First-principles data

We ran r2SCAN on an O atom (neighbours Ga at 1.82 Å (which has 4 O), Ga at 1.94 Å (4 O), Ga at 1.95 Å (4 O); 1.69 Å from the defect) at an O vacancy (charge +2; the missing O was bonded to 2 Ga and 1 Zn; nearest metals Ga at 1.9 Å, Ga at 2.1 Å, Zn at 2.5 Å, Ga at 3.4 Å and Ga at 3.5 Å) in amorphous Ga-Zn oxide (Ga:Zn = 2:1) (remark: not checked against measurements; a learned potential made the glass; without the cell's charged background, about 0.2 eV higher per unit of positive charge; with the core hole its sign may differ) and found that its initial-state oxygen 1s core-electron binding energy minus its mean value in the film without defects is 1.25 eV and its initial-state O 1s core-level binding energy shift relative to the same atom in the defect-free structure is 1.43 eV.
We ran rev-vdW-DF2 on CHCHCHCHCCHCH adsorbed on Rh(100) (remark: this method missed its lab check) and found that its formation energy relative to CH4(g) and H2(g) is 5.36 eV.
When the etch step (*O)3SiF + HF(g) + NH3(g) → (*O)2SiF2 + *OH + NH3(g) (HF breaking the Si-O back bond, with NH3 as the proton's relay) on a-SiO2 with F at an areal density of 4.1 × 10¹⁴ cm⁻² (at the Si that starts bonded to F at 1.56, O at 1.61, O at 1.62 and O at 1.64 Å, whose 1.64 Å bond breaks, 1.45 nm² cell) is calculated with r²SCAN+rVV10 (remark: one patch of a glass that a learned potential made; one site of one small amorphous model; the surface is metastable, as it has a lower form), the length of the new silicon–fluorine bond in the reaction product is 1.57 Å and the length of the new oxygen–hydrogen bond in the reaction product is 0.96 Å.
We ran r2SCAN on vanadium incorporated on the Y sublattice in rhombohedral YOF and found that its d_min(V–O), q = -1 is 2.10 Å, its V dopant offset from the lattice site at q = -1 is 0.25 Å, its d_min(V–O), q = -2 is 2.07 Å, its V dopant offset from the lattice site at q = -2 is 0.97 Å, its d_min(V–O), q = -3 is 2.06 Å and its V dopant offset from the lattice site at q = -3 is 0.99 Å.
When an M-phase (P21/c) Hf0.5Zr0.5O2 (-111) film with 6 layers of metal ions and vacuum on both sides (Hf and Zr in alternate planes, bare, doped with 2 Nd for Hf and 1 O vacancy per 44 Å² cell, dopants in the middle layers) is calculated with r²SCAN+rVV10 (remark: not checked against measurements), the mean CN_eff(Nd) is 7.25, the avg. bond length (Nd) is 2.388 Å, the mean net atomic charge of Nd from Bader analysis is 2.17 e, the minimum Nd–Nd separation is 3.83 Å, the shortest Nd–V_O distance is 1.95 Å and the average change in bond vectors far from the dopants is 0.11 Å.
When gaseous Zr(NMe2)(OH)3 (name: (dimethylamido)trihydroxozirconium) is calculated with binary-encounter-Bethe (BEB) theory on G0W0 levels//ωB97X-D3(BJ) (remark: not checked against measurements), the kiz (Maxwellian, Te = 2 eV) is 5.8e-16 m³/s, the kiz (Maxwellian, Te = 3 eV) is 4.3e-15 m³/s, the kiz (Maxwellian, Te = 5 eV) is 2.6e-14 m³/s and the kiz (Maxwellian, Te = 10 eV) is 1.3e-13 m³/s.
We ran LC-ωPBE-D3(BJ)/SMD//B3LYP-D4 on the aqueous oxidation of the Si-As bond of SiF3-AsH2 (a cluster model of arsenic-doped silicon) by H2O2 (3 further explicit waters, etchant at 1 mol/L, multistep oxidation) (remark: this method missed its lab check) and found that its Gibbs free energy of association of the separated reactants into the reactant complex at 25 °C is 36.2 kJ mol⁻¹, its relative Gibbs energy of TS1 (Si-O bond forming and H transfer, 25 °C, separated reactants taken as zero) is 38.5 kJ mol⁻¹, its Gibbs free energy of the intermediate (adduct) relative to the separated reactants at 25 °C is 33.3 kJ mol⁻¹, its Gibbs free energy change from the free reactants to the second transition state (As–O bond forms as the Si–As and O–O bonds break and hydrogen is transferred) at 25 °C is 85.0 kJ mol⁻¹ and its G(product complex) − G(separated reactants) at 25 °C is -377.7 kJ mol⁻¹.
We ran r2SCAN on a Ga DB (N_3 back-bonds) with added S, SiO2 on polar GaN, near-interface (0.7 Å into the GaN from interface 1, the Ga face, (0001), of GaN against SiO2) (remark: one site in one model; a metastable level in HSE06; a lower structure may be missing; the passivant also bonds to other atoms; the same calculation in HSE06 missed its lab check) and found that its +1/0 trap level above the GaN valence band edge is 1.48 eV and its 0/-1 trap level above the GaN valence band edge is 1.13 eV.
When an In atom (neighbours O at 2.03, 2.08, 2.09 and 2.10 Å; nearest metal In at 3.13 Å; 2.41 Å from the defect) at an O vacancy (charge +2; the missing O was bonded to 4 In; nearest metals In at 2.2 Å, In at 2.4 Å, In at 2.5 Å, In at 2.7 Å and In at 3.6 Å) in amorphous mixed oxide of indium, gallium and zinc in the atomic proportions 4:1:1 is calculated with r²SCAN ΔSCF (remark: not checked against measurements; a learned potential made the glass; without the cell's charged background, about 0.2 eV higher per unit of positive charge), the core-electron binding energy shift ΔCEBE of In 3d from the In mean in the defect-free film is 0.77 eV.
When the Si(CH3)4···HI precursor complex on the gas-phase protolysis pathway to SiI(CH3)3 + CH4 (singlet) is calculated with ωB97X-D3(BJ), the H-C internuclear distance for the bond formed in going from reactants to products is 3.17 Å and the bond order (Mayer) of the H–C bond formed on going from reactants to products is 0.00.
We ran PBEsol on HSE06 geometries on Co incorporated on the Hf sublattice in ordered Hf0.5Zr0.5O2 (Pc) (polar orthorhombic phase, Hf and Zr in alternate (001) planes, charge -3, spin 1, about C1 symmetry, nucleus: Hf with 8 O at 2.03 to 2.88 Å, 4.7 Å from the atom with the most spin) and found that its spin-up minus spin-down electron count in the atom's Voronoi cell is 0.000 electrons.
We ran r2SCAN on diffusion of the pair of substitutional B and a vacancy on Si sites along the coincidence interface of tetragonal MoSi2(110) with N-terminated TiN(111) (matched at 4:9 surface cells, rotated by 0.1°, TiN strained by 0.9% and 0.6%) (remark: this method missed its lab check; an idealized interface) and found that its segregation energy referenced to the identical defect in bulk MoSi2 (negative values favor segregation) is -2.18 eV.
When the surface reaction SiH3Cl* → SiH3* + Cl* over Si-terminated Mo3Si(110) with a preadsorbed Cl density of 8.9 per nm² (1.35 nm² cell) is calculated with RPBE//rev-vdW-DF2 (remark: the saddle has no imaginary mode on a rigid slab; the layer rearranges into a higher form than its reference, and a lower one may exist; DFT didn't follow the whole path), the forward activation barrier from the adsorbed reactant is 4.10 eV and the saddle-point energy with respect to the gaseous reactant is 4.18 eV.
When As incorporated on the Ge sublattice paired with a Ge vacancy defect in argutite (GeO2) (charge -2, spin 1/2, about C1 symmetry, nucleus: Ge with 6 O at 1.74 to 1.97 Å, 1.91 Å from the atom with the most spin) is calculated with HSE06, the ⁷³Ge quadrupolar coupling constant is 37.1 MHz, the quadrupolar asymmetry parameter ηQ is 0.22, the spin-up minus spin-down electron count in the atom's Voronoi cell is -0.008 electrons, the atomic s spin population ρs (PAW sphere) is -0.004 electrons, the PAW-sphere p spin population of the atom is -0.008 electrons and the Nd↑ − Nd↓ in the atom's PAW sphere is -0.001 electrons.
When the Te PKA in Sb2Te3 (tetradymite structure, bonded to 3 Sb, 140-atom cell at 0 K, at r2SCAN+rVV10's lattice, kicked along [0.68 -1 0.32 0.05], 28° from pointing at a bonded neighbour, on a line that passes 1.2 Å from the Te atom 4.1 Å ahead, one trajectory after a recoil of 18.8 eV) is calculated with r²SCAN molecular dynamics, the PKA displacement at t = 7.22 fs is 0.38 Å, the PKA displacement at t = 11.5 fs is 0.61 Å, the PKA displacement at t = 15.88 fs is 0.83 Å, the PKA displacement at t = 22.91 fs is 1.16 Å, the PKA displacement at t = 37.41 fs is 1.68 Å and the PKA displacement at t = 54.47 fs is 2.13 Å.
When a bilayer of H-WSeTe (Se-W-Te from the bottom) in AbA CaC stacking (sites lettered from the bottom, anions in capitals) is calculated with optB86b-vdW (remark: not checked against measurements; sensitive to the choice of valence shells), the relative stacking energy (AbA BcB set to zero) is 8.17 meV per unit cell and the vdW gap d_vdW (atomic plane to atomic plane) is 3.354 Å.
We ran LAK on r²SCAN geometries on an O atom (bonded to 3 Ga; 3.63 Å from the defect) at an O vacancy (charge +2; the missing O was bonded to 4 Ga; nearest metals Ga at 2.0 Å, Ga at 2.1 Å, Ga at 2.3 Å, Ga at 2.4 Å and Ga at 3.6 Å) in non-crystalline Ga-Zn oxide of metal composition Ga:Zn = 5:1 (remark: such values missed their lab check; a learned potential made the glass) and found that its electric quadrupole coupling constant C_Q of the O-17 nucleus is 5.28 MHz.
We ran ωB97M-V//r²SCAN+rVV10 on HCOOH on the GaN(0001) surface with 3/4 ML NH2 and 1/4 ML NH3 on the top Ga atoms (coverage 0.95 per nm², intact) (remark: not checked against measurements; the slab has an unscreened polarization field; at best metastable, as a reacted form is lower in r2SCAN+rVV10) and found that its adsorption energy E_ads (negative = exothermic) is -0.55 eV.
When a substrate-free ZrO2 film with a thickness of 6 cation layers, cut parallel to the (100) plane of the polar Pca21 crystal (polar axis c, 1×2 cell, bare, doped with 1 N for O and 1 F for O per 51 Å² cell, dopants in the second cation layer) is calculated with r²SCAN+rVV10 (remark: not checked against measurements; the doped film is only metastable), the mean Δ bond vector, doped vs undoped, in cation layer 1 from the dopant-side face is 0.09 Å, the mean Δ bond vector, doped vs undoped, in cation layer 2 from the dopant-side face is 0.11 Å, the mean Δ bond vector, doped vs undoped, in cation layer 3 from the dopant-side face is 0.07 Å, the mean Δ bond vector, doped vs undoped, in cation layer 4 from the dopant-side face is 0.03 Å, the mean Δ bond vector, doped vs undoped, in cation layer 5 from the dopant-side face is 0.02 Å and the mean Δ bond vector, doped vs undoped, in cation layer 6 from the dopant-side face is 0.01 Å.
When CdI2(s) → CdI2(g) (layered structure, space group P3m1, 13 formula units per primitive cell) is calculated with rev-vdW-DF2 (remark: this method missed its lab check on differences between like compounds; this functional's sublimation energies depend on the pseudopotentials), the static sublimation energy without vibrational contributions is 137.7 kJ mol⁻¹ and the enthalpy of sublimation at 298 K, estimated as the static sublimation energy minus 2RT is 132.7 kJ mol⁻¹.
When HF2⁻-induced splitting of SiF3-Ge(GeH3)3 (SiGe model cluster) at its Si–Ge bond under aqueous conditions (3 further explicit waters, etchant at 1 mol/L, associative path) is calculated with LC-ωPBE-D3(BJ)/SMD//B3LYP-D4 (remark: this method missed its lab check), the Gibbs free energy of association of the separated reactants into the reactant complex at 25 °C is 30.1 kJ mol⁻¹, the Gibbs free energy of the first intermediate (adduct) relative to the separated reactants at 25 °C is -4.9 kJ mol⁻¹, the Gibbs free energy ΔG at 25 °C of the second transition state, in which the Si–F bond forms and hydrogen is transferred, referenced to infinitely separated reactants is 20.1 kJ mol⁻¹, the second-intermediate free energy referenced to the free reactants (adduct, 25 °C) is 0.5 kJ mol⁻¹, the G(Int3) − G(separated reactants) at 25 °C (Int3: bond cleaved, new group on the centre) is 15.4 kJ mol⁻¹ and the G(product complex) − G(separated reactants) at 25 °C is -109.8 kJ mol⁻¹.
When Si DB with Si_2O backbonding near the HfO2/Si(001) interface (0.6 Å into the Si from interface 2, the lower (001) face of Si against HfO2, total charge 0, reaction: Si• + H2O → Si-OH + H) is calculated with r²SCAN+rVV10 (remark: one path at one site in one model; the released atom ends up bonded, not free; more than one step, with one saddle converged; not checked against measurements), the reverse activation energy is 1.30 eV.
When the reaction PH3(g) → PH2* + H* (dissociative adsorption; PH2 goes to the Al rest atom and H to the Al adatom) at an adatom and the nearest rest atom (bare Al and bare Al) on clean Al-adatom-reconstructed AlN(0001)-2×2 (1.00 nm² cell) is calculated with r²SCAN+rVV10, the outward dipole moment of the cell at the transition state relative to the unreacted surface is 0.11 e Å, the Hirshfeld (stockholder) charge of the reacting P atom in the transition structure is 0.03 e and the Hirshfeld (stockholder) charge of the reacting H atom in the transition structure is -0.05 e.
We ran r2SCAN on an In atom (with a share of the trapped electrons; neighbours O at 2.15, 2.21, 2.24, 2.28 and 2.40 Å; nearest metal In at 2.78 Å; 2.86 Å from the defect) at interstitial H (charge -1; as a hydroxyl; nearest metals Ga at 2.3 Å, Zn at 2.5 Å, In at 2.6 Å, In at 2.8 Å and Zn at 2.8 Å) in amorphous mixed oxide of indium, gallium and zinc in the atomic proportions 3:1:2 (remark: not checked against measurements; a learned potential made the glass; it may ionize in a larger cell; metals trap two of the electrons, and in HSE06 such forms are almost never as stable as charge +1; without the cell's charged background, about 0.2 eV higher per unit of positive charge; with the core hole its sign may differ) and found that its initial-state indium 1s core-electron binding energy minus its mean value in the film without defects is 0.10 eV and its initial-state In 1s core-level binding energy shift relative to the same atom in the defect-free structure is -0.30 eV.